Calculated properties

crystal & symmetry & case & theory & result \\
\hline
Ni$_{3}$PtCr (010) & C2/m, #12 & 7.2 Å slab & DFT (PBEsol) & density of states within about 0.2 eV of the Fermi level 1.612 states/eV per atom \\
Bi2Te3-type In2Te3 & R-3m & Ge substituting for In, 1 in 14 & rVV10 & substitution energy 0.46 eV \\